Compound; Space group; Method; Result
YPd4Ga2; P4_2/mnm, no. 136; DFT-r2SCAN; "n(Ga 4p) per atom summed over filled states 2.2; occupied Ga 4p band centre relative to EF -3.33 eV"
La5In3Br; P6_3/mcm, no. 193; DFT-r2SCAN; "n(In 5p) per atom summed over filled states 2.2; occupied In 5p band centre relative to EF -1.03 eV; n(Br 4p) per atom summed over filled states 5.1; occupied Br 4p band centre relative to EF -6.01 eV"
BaAgBi2; P4/nmm, no. 129; r²SCAN+rVV10; "perceptual lightness L* 57; a* value 29; yellowness (b*) -12; C*ab 31"
La2Ir4ZnSn3; P-4m2, no. 115; DFT-r2SCAN; "mean net atomic charge of La from Bader analysis 1.66 e; mean net atomic charge of Ir from Bader analysis -1.27 e; mean net atomic charge of Zn from Bader analysis 0.31 e; mean net atomic charge of Sn from Bader analysis 0.48 e"
FeP5O15; P2_1/m, no. 11; r²SCAN+U+rVV10 shifted to the HSE06 gap; "long-wavelength refractive index 1.65; optical permittivity ε_opt 2.71; refractive index at 589 nm 1.70; long-wavelength refractive-index anisotropy 0.174; birefringence (λ = 589 nm) 0.242; photon energy hν at the 1 per micron onset of direct absorption 2.71 eV"
K5SiO4(OH); C2/m, no. 12; DFT-r2SCAN; "n(O 2p) per atom summed over filled states 5.2; band center ε_2p − E_VBM of occupied O states -1.50 eV"
CuFe2InSe4; I-42m, no. 121; DFT-r2SCAN; "mean net atomic charge of Cu from Bader analysis 0.43 e; mean net atomic charge of Fe from Bader analysis 0.94 e; mean net atomic charge of In from Bader analysis 1.09 e; mean net atomic charge of Se from Bader analysis -0.85 e"
Ca3BiP; C2/m, no. 12; r²SCAN+rVV10; "energy above the convex hull 58 meV/atom; cohesive energy Ec 3.71 eV atom⁻¹; calculated density 4.17 g/cm3; formation enthalpy with spin-orbit coupling -1.151 eV atom⁻¹"
Fe2Ge3; Pcca, no. 54; DFT-r2SCAN; "elastic tensor component C11 201 GPa; elastic tensor component C12 69.2 GPa; elastic tensor component C13 56.5 GPa; elastic tensor component C22 212 GPa; elastic tensor component C23 57.3 GPa; elastic tensor component C33 197 GPa"
Sc8P3NSe3; R-3m, no. 166; DFT-r2SCAN; "n(Sc 3d) per atom summed over filled states 1.8; occupied Sc 3d band centre relative to EF -2.77 eV; n(P 3p) per atom summed over filled states 4.1; occupied P 3p band centre relative to EF -3.49 eV; n(N 2p) per atom summed over filled states 4.3; occupied N 2p band centre relative to EF -4.25 eV"
C7H13Cl2N3O2; P2_1, no. 4; r²SCAN+rVV10; "mean net atomic charge of C from Bader analysis 0.63 e; mean net atomic charge of H from Bader analysis 0.26 e; mean net atomic charge of O from Bader analysis -1.20 e; mean net atomic charge of N from Bader analysis -1.28 e; mean net atomic charge of Cl from Bader analysis -0.77 e"
Ni6Zn5Al; P2/m, no. 10; DFT-r2SCAN; "average QTAIM atomic volume of Ni 12.8 Å³; average QTAIM atomic volume of Zn 11.2 Å³; average QTAIM atomic volume of Al 5.9 Å³"
half-doped lanthanum strontium manganite; I-42m, no. 121; r²SCAN+U; volume per atom 11.5 Å^3/atom
Mn2IrSi; I-4m2, no. 119; DFT-r2SCAN; resistivity × MFP, worst axis 30.2 ×10⁻¹⁶ Ω m²
MgSnGe2O6; C2/c; DFT-r2SCAN; volume per atom 14.3 Å^3/atom
Ba2AgAu; P21/m; DFT-r2SCAN; "Ba 5d projected DOS at the Fermi level (states/eV per Ba atom) 0.82; Ag 4d projected DOS at the Fermi level (states/eV per Ag atom) 0.022; Au 5d projected DOS at the Fermi level (states/eV per Au atom) 0.033"
Ga2GeO5; Pnnm, no. 58; DFT-HSE06; calculated electronic band gap 4.48 eV
Co4InO8; C2/m, no. 12; r²SCAN+U shifted to the HSE06 gap; "long-wavelength refractive index 2.44; optical permittivity ε_opt 5.95; refractive index at 589 nm 2.72; long-wavelength refractive-index anisotropy 0.382; birefringence (λ = 589 nm) 0.692; photon energy hν at the 1 per micron onset of direct absorption 2.28 eV"
Ta2VC3; C2/m; DFT-r2SCAN; "DOS at EF with SOC 0.31 per eV per atom; spin-orbit-corrected cohesive energy E_coh 7.70 eV atom⁻¹"
Pd3BiSb2; Cmcm, no. 63; DFT-r2SCAN; "average QTAIM atomic volume of Pd 18.9 Å³; average QTAIM atomic volume of Bi 24.8 Å³; average QTAIM atomic volume of Sb 23.1 Å³"
TiPd6Au; P4/mmm, no. 123; DFT-r2SCAN; B0 185 GPa
LiSrBO3; P2_1/c, no. 14; DFT-r2SCAN; "K/G 2.08; longitudinal wave velocity 5.63 km s⁻¹; shear wave velocity 3.05 km s⁻¹; mean acoustic wave velocity 3.40 km s⁻¹; Debye characteristic temperature 446 K; minimum lattice thermal conductivity 1.3 W/m·K"
Hg3BeTe4; P-43m, no. 215; r²SCAN+rVV10; "mean net atomic charge of Hg from Bader analysis 0.17 e; mean net atomic charge of Be from Bader analysis 1.54 e; mean net atomic charge of Te from Bader analysis -0.51 e"
Rb2OsOCl5; I4mm; r²SCAN+rVV10; volume per atom 25.6 Å^3/atom
VIr7; Fm-3m, no. 225; DFT-r2SCAN; E_f -0.26 eV atom⁻¹
KNbPdTe3; P2_1/m, no. 11; DFT-HSE06; calculated electronic band gap 0.00 eV
Tl3BiO3; P21/m; r²SCAN + spin-orbit coupling; "valence-band spin splitting Δv 0.00 meV; valence-band linear Rashba/Dresselhaus spin-splitting coefficient 0.00 eV Å; spin-splitting energy ΔE (CB) 0.00 meV; coefficient α of the linear-in-k spin splitting in the conduction band 0.00 eV Å"
Cs2KMg2F7; I4/mmm, no. 139; DFT-r2SCAN; splitting of the top two valence bands 0.00 eV
La2IrPt3As4; P-4m2, no. 115; DFT-r2SCAN; "La 5d projected DOS at the Fermi level (states/eV per La atom) 0.24; La 4f projected DOS at the Fermi level (states/eV per La atom) 0.052; Ir 5d projected DOS at the Fermi level (states/eV per Ir atom) 0.88; Pt 5d projected DOS at the Fermi level (states/eV per Pt atom) 0.20; As 4s projected DOS at the Fermi level (states/eV per As atom) 0.026; As 4p projected DOS at the Fermi level (states/eV per As atom) 0.17"
PtRh2Te6; P-31m; r²SCAN+rVV10; "ε2 at 0.5 eV excluding the intraband (Drude) term 20; ε2 at 0.75 eV excluding the intraband (Drude) term 26; ε2 at 1 eV excluding the intraband (Drude) term 26; ε2 at 1.25 eV excluding the intraband (Drude) term 26; ε2 at 1.5 eV excluding the intraband (Drude) term 25; ε2 at 2 eV excluding the intraband (Drude) term 21"
CrFe3; Cmmm, no. 65; DFT-r2SCAN; "perceptual lightness L* 80; a* value 2; yellowness (b*) 1; C*ab 2"
Rb2KPaO4; P2/m, no. 10; DFT-r2SCAN; splitting of the top two valence bands 0.61 eV